First-principles data

According to DFT (r2SCAN), Mn at the Rh(111)/α-quartz SiO2(0001) coincidence interface with O-terminated SiO2 (solute on an Rh site 1.0 Å from the interface, one per 0.81 nm², 13:4 cell match, 13.9° rotation, SiO2 strain -1.5% and -1.5%) (remark: not checked against measurements; an idealized interface, with no sites tried inside the SiO2) has a solute segregation energy, referenced to a substitutional site in bulk Rh (negative values favour segregation) of -0.89 eV.
At the DFT (r2SCAN) level, Mg at the Σ5 symmetric tilt grain boundary on the (210) plane with [001] tilt axis in fcc Rh (on a Rh site at a distance of 1.9 Å from the grain boundary plane, 1 solute atom per 0.81 nm² of boundary) (remark: this method missed its lab check) shows a solute segregation energy, referenced to a substitutional site in bulk Rh (negative values favour segregation) of -0.28 eV.
At the DFT (r2SCAN) level, Co at the coincidence interface of Rh(111) with Ti-terminated TiN(111) (one solute atom per 1.00 nm², matched at 16:13 surface cells, rotated by 13.9°, TiN strained by -0.4% and -0.4%) (remark: not checked against measurements; an idealized interface, with no sites tried inside the TiN) shows an E_seg at the most favorable segregation site, relative to a substitutional site in bulk Rh (negative if bound) of -0.02 eV.
According to DFT (r2SCAN), Mn at the coincidence interface of Rh(111) with β-Si3N4(0001) (substituting on the most compressed Rh site, one solute atom per 1.56 nm², matched at 25:3 surface cells, rotated by 30°, Si3N4 strained by 2% and 2%) (remark: not checked against measurements; an idealized interface, with no sites tried inside the Si3N4) has a solute segregation energy, referenced to a substitutional site in bulk Rh (negative values favour segregation) of -0.19 eV.
According to DFT (r2SCAN), Cu at the coincidence interface of Rh(111) with Si-terminated 3C-SiC(111) (substituting on the most open Rh site, one solute atom per 0.75 nm², matched at 4:3 surface cells, rotated by 30°, SiC strained by 0.7% and 0.7%) (remark: not checked against measurements; an idealized interface, with no sites tried inside the SiC) has a solute segregation energy, referenced to a substitutional site in bulk Rh (negative values favour segregation) of -0.08 eV.
According to RPBE, Ta at the Rh(111)/α-Al2O3(0001) coincidence interface with Al-terminated α-Al2O3 (0.75 nm² of interface per solute atom, surface cell ratio 3:1, relative rotation 30°, residual Al2O3 strain -2.2% / -2.2%) (remark: not checked against measurements; an idealized interface, with no sites tried inside the Al2O3; the cell's two interfaces act on each other across the thin layer) has an E_seg at the most favorable segregation site, relative to a substitutional site in bulk Rh (negative if bound) of -0.35 eV.
According to DFT (r2SCAN), Cl at the coincidence interface of Rh(111) with N-terminated WC-type TaN(0001) (substituting for Rh 1.4 Å from the interface plane, one solute atom per 1.00 nm², matched at 16:13 surface cells, rotated by 13.9°, TaN strained by 1.5% and 1.5%) (remark: not checked against measurements; an idealized interface, with no sites tried inside the TaN) has a solute segregation energy, referenced to a substitutional site in bulk Rh (negative values favour segregation) of -0.88 eV.
At the DFT (r2SCAN) level, Si at the coincidence interface of Rh(111) with bcc Ta(110) (substituting on the most compressed Rh site, one solute atom per 0.75 nm², matched at 6:5 surface cells, rotated by 19.5°, Ta strained by -0.4% and -2.4%) (remark: not checked against measurements; an idealized interface, with no sites tried inside the Ta) shows a solute segregation energy, referenced to a substitutional site in bulk Rh (negative values favour segregation) of 0.06 eV.
At the DFT (r2SCAN) level, F at the coincidence-site interface formed by joining Rh(111) to Ti(0001) (1 solute per 1.00 nm², 16:13 surface unit cell match, twist angle 13.9°, Ti strain 1.6% and 1.6%) (remark: not checked against measurements; an idealized interface, with no sites tried inside the Ti; a lower structure may exist) shows an E_seg at the most favorable segregation site, relative to a substitutional site in bulk Rh (negative if bound) of -4.48 eV.